Q: What does DFT-HSE06 give for the (100) surface plane of lead tin telluride Pb₃SnTe₄ in Pm3̄m (Pb₂Te₂ termination above PbSnTe₂, from the bulk band edges)?
A: The valence band maximum below the vacuum level is 3.84 eV.

Q: What does r2SCAN+U give for the (100) surface plane of barium manganese uranium oxide Ba₂MnUO₆ in Fm3̄m (a half layer of Ba₂O₂ termination above MnUO₄, from the bulk band edges)?
A: The valence band maximum below the vacuum level is 2.82 eV.